First-principles data

crystal	space group	case	functional	remark	result
MgCrAlO$_{4}$ spinel	Imma	-	PET-OMat-S (machine-learned potential)	doubtful: it relaxed to a cell whose proportions differ from the given one's by over 8%	volume 10.3 Å³/atom
Zr2Co3Si4	Cmce	(110) surface, 7.2 Å film	r²SCAN+rVV10	-	work function 4.45 eV
Pt$_{2}$NiCuAl$_{2}$ intermetallic	R3m	point defect V$_{\mathrm{Cu}}^{×}$, supercell size: 24 atoms	r²SCAN	-	mean outward shift of the defect site's first shell of neighbours 0.001 Å; largest shift of a host atom 0.054 Å
Mg$_{3}$Ag$_{3}$Zn$_{2}$ intermetallic	Immm	-	r²SCAN	-	density of states within about 0.2 eV of the Fermi level 0.210 states/eV per atom